DFT results

Calculations on ordered Sc0.5In0.5N (R-3m) with PET-OMat-S (machine-learned potential) (remark: without LO-TO splitting) yield a highest Γ-point phonon frequency of 545 cm⁻¹. Calculations on ordered AlAs0.5P0.5 (Pmc2_1) with GGA-PBEsol yield an average volume per atom of 21.6 Å³/atom. With HSE06@PBE, we obtain for the (11-20) surface of GaBAs2 (R3m) (14.9 Å film) a calculated band gap of 0.77 eV. With r²SCAN, we obtain for neutral V_Sr in Cu2SrO3 (Cmmm) (36-atom cell) a density of electronic states g(E) within roughly 0.4 eV on either side of the Fermi level of 0.279 states/eV per atom. With LDA, we obtain for WGeSi (Cm) a density of electronic states g(E) within roughly 0.2 eV on either side of the Fermi level of 0.158 states/eV per atom. Calculations on IrAlNb6 (Pm-3) with PW91 yield a vL (polycrystal) of 5.795 km/s, an isotropic aggregate VS of 3.080 km/s and a Debye temperature from elastic constants of 394.4 K. Calculations on neutral V_N (next to 6 Sc) in Sc2YN3 (P-3m1) (24-atom cell, from the pure elements) with GGA-PBE (remark: doubtful: it includes the strain energy of another functional's geometry) yield a formation enthalpy of 3.38 eV. Calculations on Al substituting for Zn (site 2 of 3) in CdZn3O4 (R3m) (1 in 12) with GGA-PBE yield a calculated energy separation between the highest filled and lowest empty states of 0.000 eV. Calculations on the (10-10) surface of wurtzite SiGe (P63mc) (16.9 Å film, hydrogen-capped) with GGA-PBEsol yield an IP of 4.26 eV. With LDA, we obtain for the (010) surface of SiGe3 (Imm2) (13.1 Å film, hydrogen-capped) a conduction band minimum below the vacuum level of 3.98 eV. Calculations on In2AlGaN4 (Pm) with PW91 yield a calculated widest gap in the density of states around EF of 1.071 eV and a calculated energy separation between the highest filled and lowest empty states of 1.071 eV. With GGA-PBE, we obtain for a neutral B interstitial in LaYCu2Sb4 (P4mm) (32-atom cell, from the pure elements) (remark: doubtful: it includes the strain energy of another functional's geometry) a formation enthalpy of 2.75 eV. Calculations on an ordered Sc0.25In0.25Al0.5N(11-20) slab (R-3m) (6.2 Å film) with rev-vdW-DF2 yield an IP of 4.81 eV. Calculations on Pb_Al in AlNb6Sb (Pm-3) (12.5% Pb) with GGA-PBEsol (remark: doubtful) yield a density of electronic states g(E) within roughly 0.4 eV on either side of the Fermi level of 0.982 states/eV per atom. With GGA-PBEsol, we obtain for ordered Mg0.5Zn0.5O (P3m1) a G_VRH of 42.84 GPa, an aggregate Young's modulus Y (VRH) of 115.9 GPa, a C11 of 198.1 GPa, a C12 of 112.4 GPa, a C13 of 98.43 GPa and a C33 of 169.6 GPa. With rev-vdW-DF2, we obtain for CdFeCl4 (C2/m) a net magnetization of 0.67 Bohr magnetons per atom. Calculations on Ni2Cu3La (Cmmm) with optB86b-vdW yield a density of electronic states g(E) within roughly 0.4 eV on either side of the Fermi level of 0.480 states/eV per atom and an alloy formation enthalpy from the P6/mmm parent compounds LaNi5 and LaCu5 of -36.89 meV atom⁻¹. Calculations on the (10-10) surface of wurtzite CdS (P63mc) (7.3 Å film) with r²SCAN yield an IP of 6.21 eV. Experiment gives CdS (P63mc) an ionisation energy of 7.21 eV. With WC, we obtain for a hcp Ni(0001) slab (16.1 Å film) a density of electronic states g(E) within roughly 0.2 eV on either side of the Fermi level of 1.984 states/eV per atom, a spin polarization near the Fermi level of -82.66 % and a max. atomic spin moment ms of 0.692 μB. With PBE+D3(BJ), we obtain for Au substituting for Cu in tolbachite (CuCl2) (C2/m) (25% Au) (remark: doubtful: the moment doesn't fit the electron count, so bands are partly filled on this k-mesh) a total spin magnetic moment of the cell of 2.706 μB and a max. atomic spin moment ms of 0.462 μB. Calculations on a sheet of ZrNBr (Pmmn) (2 layers) with LDA yield a conduction band minimum below the vacuum level of 4.65 eV. With GGA-PBEsol, we obtain for a film with its surfaces parallel to the (10-10) planes of Zr (about 11 Å thick, with Ti for the outermost Zr) a ⟨dNN⟩ of 3.002 angstrom, a distance between the outermost atomic planes of 8.563 angstrom and a distance from a substituted site to the nearest host atom in the film of 2.899 angstrom. Calculations on neutral P_i in ordered Ga0.5Al0.5P0.5As0.5 (R3m) (28-atom cell) with r²SCAN yield a maximum host-atom displacement of 0.919 angstrom. Calculations on a fluorite-type NiSi2(111) slab (12.4 Å film) with GGA-PBE (remark: doubtful: it includes the strain energy of another functional's geometry) yield a γ_surf of 0.98 J/m^2.